Crystal, Symmetry, System, Theory, Remark, Common logarithm of the vacancy content per matrix atom that puts half of the P in P–vacancy complexes at 100 °C, Common logarithm of the vacancy content per matrix atom that puts half of the P in P–vacancy complexes at 400 °C, Common logarithm of the vacancy content per matrix atom that puts half of the P in P–vacancy complexes at 800 °C
titanium monosilicide, Pnma, P bound to the Ti vacancy, r2SCAN, not checked against measurements, -38.4, -21.4, -13.6
TaC, Fm-3m, P trapped at a vacancy of Ta, PBEsol on rescaled r2SCAN geometries, "not checked against measurements; the small cell strains the interstitial, raising its energy", -90.7, -50.4, -31.7
iridium(IV) oxide, P42/mnm, P bound to the Ir vacancy, PBEsol on rescaled r2SCAN geometries, not checked against measurements, -100.8, -56.0, -35.3